At the r2SCAN on r2SCAN+rVV10 geometries level, a slab model of the monoclinic ZrO2 (-111) surface (P21/c, free-standing, 6 cation layers) (clean surfaces, 1 Mg substituting for Zr and 1 O vacancy per 44 Å² cell, dopants in the subsurface (second) cation layer) (remark: not checked against measurements; includes a move of the O vacancy to the surface) shows a solution energy of magnesium for host + rock-salt MgO → Mg-doped host + monoclinic ZrO2 of 1.317 eV per Mg and an E_vac offset change vs. undoped film (dopant-side face − far face) of -0.66 eV.